{"formula": "a-InGaZnO4 with surface OH (rearranged structure) after OH → Br exchange at 6.9 sites/nm²", "case": "removal of one surface atom as InBr3(g), surface area of 1.16 nm² per cell", "xc": "rev-vdW-DF2//r2SCAN+rVV10", "remark": "not checked against measurements; a rebuilt layer, which a real surface needn't reach; an upper bound; one patch of a glass that a learned potential made", "energy required for removal at the least strongly held site found, any ligands being taken from the surface [eV]": 3.58}
{"formula": "initially bare Si0.5Ge0.5(100), with buckled dimers (p(2×2)), after adsorbing 1.6 F per nm²", "case": "removal of one surface atom as SiF(g), surface area of 1.23 nm² per cell", "xc": "RPBE//r2SCAN+rVV10", "remark": "not checked against measurements; an upper bound; one random arrangement of the alloy", "energy required for removal at the least strongly held site found, any ligands being taken from the surface [eV]": 3.93}
{"formula": "MoS2 (monolayer) after 1:2 replacement of sulfur by oxygen (8.6 S nm⁻² replaced)", "case": "removal of one surface atom as SO2(g), surface area of 1.40 nm² per cell", "xc": "r2SCAN+rVV10", "remark": "not checked against measurements; a rebuilt layer, which a real surface needn't reach; an upper bound", "energy required for removal at the least strongly held site found, any ligands being taken from the surface [eV]": 0.48}
{"formula": "initially unpassivated aluminum (110) surface with oxygen adsorbed to an areal density of 13.3 atoms/nm²", "case": "removal of one surface atom as Al(g), surface area of 0.90 nm² per cell", "xc": "rev-vdW-DF2//r2SCAN+rVV10", "remark": "not checked against measurements; a rebuilt layer, which a real surface needn't reach; an upper bound", "energy required for removal at the least strongly held site found, any ligands being taken from the surface [eV]": 4.04}